First-principles data

With DFT-r2SCAN, we obtain for InZn2SbO6 (R3, no. 146) (at 600 K) a cubic force at classical thermal amplitudes (% of harmonic) of 21, a percentage contribution of four-phonon processes to the scattering of heat-carrying phonons of 21 and a percentage contribution of tunneling to thermal conductivity of 24.
With r²SCAN+rVV10, we obtain for AlGaZnTeSe3 (P1, no. 1) (at 300 K) a cubic force at classical thermal amplitudes (% of harmonic) of 18, a percentage contribution of four-phonon processes to the scattering of heat-carrying phonons of 8 and a percentage contribution of tunneling to thermal conductivity of 1.
Calculations on TaTe4 (P4/ncc, no. 130) (at 600 K) with r²SCAN+rVV10 yield a cubic force at classical thermal amplitudes (% of harmonic) of 22, a percentage contribution of four-phonon processes to the scattering of heat-carrying phonons of 5 and a percentage contribution of tunneling to thermal conductivity of 12.
Calculations on VAlO4 (C2/m, no. 12) (at 300 K) with DFT-r2SCAN yield a cubic force at classical thermal amplitudes (% of harmonic) of 12, a percentage contribution of four-phonon processes to the scattering of heat-carrying phonons of 5 and a percentage contribution of tunneling to thermal conductivity of 4.